Calculated properties

1. triclinic ZnC$_{6}$H$_{2}$O$_{4}$N$_{2}$·2H$_{2}$O [P$\bar{1}$, No. 2], S$_\text{O}$ defect, 2i, frac. coords. 0.34 0.63 0.32, atomic μ fixed by the host's decomposition phases: r2SCAN+rVV10 with HSE06 band edges defect formation energy at mid-gap 1.14 eV
2. AlN [P63mc], Y migration by the vacancy mechanism, wurtzite, on Al's site, paired with a vacancy of Al, charge -3: r2SCAN E$_{m}$ in the (0 0 1) plane 2.86 eV, highest saddle-point energy for solute jumps 0.65 eV, upper limit of the migration energy for three-dimensional diffusion 3.02 eV
3. tetragonal Ag$_{2}$GaAlSe$_{4}$(101) [I$\bar{4}$, No. 82], Ag-terminated, with Se, Ag, Se and Al beneath, from the bulk band edges: r2SCAN+rVV10 electron affinity (EA) 4.36 eV
4. monoclinic Ag$_{2}$CdSiSe$_{2}$S$_{2}$ [C2, No. 5], N$_\text{S}$ defect: HSE06 trap level E$_{t}$ − E$_{v}$ (1-/0) 0.44 eV, trap depth E$_{c}$ − E$_{t}$ (1-/0) 1.28 eV
5. triclinic C$_{6}$H$_{6}$N$_{4}$O$_{3}$Pb [P$\bar{1}$, No. 2], S$_\text{O}$ defect, 2i, frac. coords. 0.19 0.34 0.51, atomic μ fixed by the host's decomposition phases: r2SCAN+rVV10 with HSE06 band edges (remark: further charges may be stable) defect formation energy at mid-gap 1.57 eV
6. Sr2CuGaO3S [P4/nmm], F on S's site, in the growth that favours it most: r2SCAN with HSE06 band edges (remark: further charges may be stable) defect formation energy of the +1 charge state for E$_{F}$ at the valence band edge 0.91 eV, defect formation energy of the 0 charge state for E$_{F}$ at the valence band edge 2.14 eV, defect formation energy of the -1 charge state for E$_{F}$ at the valence band edge 3.20 eV
7. orthorhombic La$_{3}$Ni$_{3}$Zn [Cmcm, No. 63], neutral Va$_\text{Zn}$ defect, in the zinc-rich limit: r2SCAN (remark: ends as Ni on Zn's site beside a vacancy of Ni) defect formation energy without geometry optimisation 1.83 eV, change in net magnetic moment 0.0 μB
8. triclinic C$_{26}$H$_{22}$Bi$_{2}$Br$_{6}$S$_{4}$(01$\bar{1}$) [P$\bar{1}$, No. 2], H-terminated, with H and Br beneath: r2SCAN+rVV10 work of cleavage 13.3 meV/Å^2, azimuthally averaged tensile surface stress -0.2 N/m
9. Y2Si2O7 [P21/m], Si vacancy, site 2e at 0.15 0.25 0.57, in the growth that favours it most: r2SCAN with HSE06 band edges defect formation energy of the -3 charge state for E$_{F}$ at the valence band edge 15.39 eV, defect formation energy of the -4 charge state for E$_{F}$ at the valence band edge 19.16 eV
10. Sc3ZnN [Pm-3m], (111) surface, ending in half a plane of N over Sc3Zn: r2SCAN E$_{surf}$ 2.05 J/m²
11. rhombohedral Na$_{2}$Mg(CO$_{3}$)$_{2}$(01$\bar{1}$5) [R$\bar{3}$, No. 148], O-terminated, with O and O beneath: r2SCAN surface relaxation Δz of the outer O atoms (relative to the slab center, outward positive) -0.15 Å
12. monoclinic La$_{2}$Co$_{2}$Ga$_{2}$C(20$\bar{1}$) [C2/m, No. 12], Ga-terminated, with Co beneath: r2SCAN m$_{loc}$ of the uppermost Co sites 0.78 μB